DFT results

Formula	Symmetry	Case	Method	Result
ZnC2O4	P21/c	(001) surface, ending in O over O and C	DFT (r2SCAN)	outer atoms move out from slab middle (O) 0.00 Å
triclinic nickel(II) hexafluoroantimonate	P$\bar{1}$	(11$\bar{1}$) facet, outermost layer 2 F, subsurface 4 F	r2SCAN+U+rVV10	outer atoms move out from slab middle (F) 0.07 Å
BaLa2PdO5	P4/mbm	(100) surface, ending in La over 2 O	DFT (r2SCAN)	outer atoms move out from slab middle (La) -0.20 Å
hexagonal Hf$_6$CoGa$_2$	P$\bar{6}$2m	(10$\bar{1}$0) facet, outermost layer Hf, subsurface Ga	DFT (r2SCAN)	outer atoms move out from slab middle (Hf) -0.09 Å